DFT results

Task: estimate the r²SCAN result for the (010) surface of Hf2Co2Zn (Immm) (10.3 Å film).
Answer: vacuum work function 4.11 eV

Task: estimate the HSE06 result for the (100) face of Pd5Au2Te (#139) (6.1 Å film).
Answer: vacuum work function 4.88 eV

Q: What does GGA-PBEsol give for the (100) face of VPtGa (#107) (9.7 Å film)?
A: The vacuum work function is 4.39 eV.

Q: What does HSE06 give for the (110) surface of TiCoAgAl (P4mm) (4.0 Å film)?
A: The vacuum work function is 4.31 eV.

Q: What does v2-sregTM give for the (001) face of PdHg (#198) (7.8 Å film)?
A: The vacuum work function is 4.54 eV.

Task: estimate the LDA result for the (10-10) face of Ti3Ni3GeSi2 (#189) (10.5 Å film).
Answer: vacuum work function 3.71 eV

Task: estimate the N12 result for V(Co)^0 in a sheet of CoPtSe4 (36-atom cell).
Answer: vacuum work function 4.99 eV

Q: What does LDA give for the (110) face of AgZn4 (#87) (8.7 Å film)?
A: The vacuum work function is 4.37 eV.

Task: estimate the r²SCAN result for the (110) face of Zr2AuAg (#123) (8.6 Å film).
Answer: vacuum work function 3.69 eV

Task: estimate the BEEF-vdW result for the (010) face of UAg2Tl2Se4 (#12) (8.3 Å film).
Answer: vacuum work function 4.47 eV

Q: What does GAM give for the (110) face of CrRu5Al4 (#123) (8.4 Å film) (remark: doubtful)?
A: The vacuum work function is 4.62 eV.

Task: estimate the r²SCAN result for the (110) face of Pd4NiAl5 (#123) (6.3 Å film).
Answer: vacuum work function 4.79 eV